Computed values

We ran PBEsol on HSE06 geometries on a Si dangling bond (backed by three Si) (charge -1; 0.5 Å into the Si from the interface; nearest its centre are Si at 0.0 Å, Si at 2.3 Å and Si at 2.4 Å) in a stack of SiO2/Si(001) (remark: atoms' shifts narrowly missed their lab check; one small model of the interface) and found that its initial-state O 1s binding-energy shift caused by the defect (mean over 2 atoms 3.9 Å from the defect's centre) is -0.29 eV and its initial-state Si 2p binding-energy shift caused by the defect (one atom 4.0 Å from the defect's centre) is -0.38 eV.

When a Ga dangling bond (backed by three N) with Si in place of the Ga (charge +1; spin moment 1 μB; 0.8 Å into the GaN from the interface at the Ga face (0001) of GaN; nearest its centre are Si at 0.0 Å, N at 1.8 Å and N at 1.8 Å) in a stack of SiO2/GaN stack with interfaces on the polar GaN faces is calculated with PBEsol on HSE06 geometries (remark: atoms' shifts narrowly missed their lab check; one small model of the interface), the initial-state O 1s binding-energy shift caused by the defect (one atom 3.2 Å from the defect's centre) is 0.68 eV, the initial-state Ga 2p binding-energy shift caused by the defect (one atom 3.3 Å from the defect's centre) is 0.63 eV and the initial-state N 1s binding-energy shift caused by the defect (one atom 3.6 Å from the defect's centre) is 0.48 eV.

When an N dangling bond (backed by two Si) with added F (charge 0; 3.7 Å into the amorphous Si4O5N2 from the interface; nearest its centre are F at 0.7 Å, N at 0.7 Å and Si at 2.1 Å) in a stack of Si4O5N2/Si(001) is calculated with PBEsol on HSE06 geometries (remark: atoms' shifts narrowly missed their lab check; one small model of the interface), the initial-state O 1s binding-energy shift caused by the defect (one atom 3.0 Å from the defect's centre) is 0.09 eV, the initial-state O 1s binding-energy shift caused by the defect (one atom 3.2 Å from the defect's centre) is 0.19 eV, the initial-state O 1s binding-energy shift caused by the defect (one atom 3.3 Å from the defect's centre) is -0.18 eV, the initial-state Si 2p binding-energy shift caused by the defect (one atom 3.4 Å from the defect's centre) is 0.05 eV, the initial-state O 1s binding-energy shift caused by the defect (one atom 3.4 Å from the defect's centre) is 0.03 eV and the initial-state N 1s binding-energy shift caused by the defect (one atom 3.4 Å from the defect's centre) is 0.27 eV.

When an O vacancy (charge +2; 3.7 Å into the amorphous HfO2 from the interface; nearest its centre are O at 1.3 Å, Hf at 2.0 Å and O at 2.1 Å) in a stack of amorphous HfO2 film on amorphous InGaZnO4 is calculated with PBEsol on HSE06 geometries (remark: atoms' shifts narrowly missed their lab check; one small model of the interface; includes a wider rearrangement of the stack), the initial-state O 1s binding-energy shift caused by the defect (one atom 2.4 Å from the defect's centre, the higher in value of 2 sorts there) is 0.55 eV, the initial-state Hf 4f binding-energy shift caused by the defect (one atom 2.4 Å from the defect's centre) is -0.08 eV, the initial-state Hf 4f binding-energy shift caused by the defect (one atom 2.5 Å from the defect's centre) is 0.21 eV, the initial-state O 1s binding-energy shift caused by the defect (one atom 2.8 Å from the defect's centre) is 0.37 eV, the initial-state O 1s binding-energy shift caused by the defect (one atom 3.0 Å from the defect's centre) is 0.07 eV and the initial-state O 1s binding-energy shift caused by the defect (mean over 2 atoms 3.2 Å from the defect's centre) is 0.18 eV.

When a regular Si atom (as a self-trapping site) (charge -2; 1.4 Å into the amorphous SiO2 from the interface; nearest its centre are Si at 0.0 Å, O at 1.7 Å and O at 1.7 Å) in a stack of monoclinic-phase (001) HfO2 on top of a-SiO2 is calculated with PBEsol on HSE06 geometries (remark: atoms' shifts narrowly missed their lab check; one small model of the interface; atoms move off their sites), the initial-state O 1s binding-energy shift caused by the defect (one atom 3.7 Å from the defect's centre, the 3rd highest in value of 3 sorts there) is -0.74 eV, the initial-state O 1s binding-energy shift caused by the defect (one atom 3.7 Å from the defect's centre, the 2nd highest in value of 3 sorts there) is -0.58 eV, the initial-state O 1s binding-energy shift caused by the defect (one atom 3.7 Å from the defect's centre, the highest in value of 3 sorts there) is -0.51 eV, the initial-state O 1s binding-energy shift caused by the defect (one atom 3.8 Å from the defect's centre, the lower in value of 2 sorts there) is -0.74 eV and the initial-state O 1s binding-energy shift caused by the defect (one atom 3.8 Å from the defect's centre, the higher in value of 2 sorts there) is -0.41 eV.

We ran PBEsol on HSE06 geometries on an O vacancy with added N (charge -1; 5.3 Å into the amorphous Al2O3 from the interface; nearest its centre are N at 0.0 Å, Al at 1.8 Å and Al at 1.8 Å) in a stack of amorphous Al2O3 on amorphous InGaZn4O7 (remark: atoms' shifts narrowly missed their lab check; one small model of the interface) and found that its initial-state O 1s binding-energy shift caused by the defect (one atom 2.8 Å from the defect's centre) is -0.36 eV, its initial-state O 1s binding-energy shift caused by the defect (one atom 2.9 Å from the defect's centre) is -0.44 eV, its initial-state Al 2p binding-energy shift caused by the defect (one atom 3.0 Å from the defect's centre) is -0.31 eV, its initial-state O 1s binding-energy shift caused by the defect (mean over 2 atoms 3.0 Å from the defect's centre, the 3rd highest in value of 3 sorts there) is -0.48 eV, its initial-state O 1s binding-energy shift caused by the defect (one atom 3.0 Å from the defect's centre, the 2nd highest in value of 3 sorts there) is -0.33 eV and its initial-state O 1s binding-energy shift caused by the defect (one atom 3.0 Å from the defect's centre, the highest in value of 3 sorts there) is -0.19 eV.

When an O vacancy (charge 0; 0.4 Å into the amorphous HfO2 from the interface; nearest its centre are Zn at 1.7 Å, In at 1.9 Å and Hf at 2.3 Å) in a stack of amorphous HfO2 on amorphous In3GaZn2O8 is calculated with PBEsol on HSE06 geometries (remark: atoms' shifts narrowly missed their lab check; one small model of the interface), the initial-state O 1s binding-energy shift caused by the defect (one atom 2.6 Å from the defect's centre) is 0.00 eV, the initial-state O 1s binding-energy shift caused by the defect (one atom 2.8 Å from the defect's centre) is 0.02 eV, the initial-state O 1s binding-energy shift caused by the defect (one atom 2.9 Å from the defect's centre, the lower in value of 2 sorts there) is -0.14 eV, the initial-state O 1s binding-energy shift caused by the defect (one atom 2.9 Å from the defect's centre, the higher in value of 2 sorts there) is -0.06 eV, the initial-state O 1s binding-energy shift caused by the defect (one atom 3.2 Å from the defect's centre) is -0.27 eV and the initial-state O 1s binding-energy shift caused by the defect (one atom 3.4 Å from the defect's centre) is -0.24 eV.

When an O dangling bond (backed by one Ge) (charge -1; 5.1 Å into the amorphous GeO2 from the interface; nearest its centre are O at 0.0 Å, Ge at 1.7 Å and O at 2.9 Å) in a stack of GeO2/Ge(001) is calculated with PBEsol on HSE06 geometries (remark: atoms' shifts narrowly missed their lab check; one small model of the interface), the initial-state O 1s binding-energy shift caused by the defect (one atom 3.9 Å from the defect's centre) is -0.39 eV.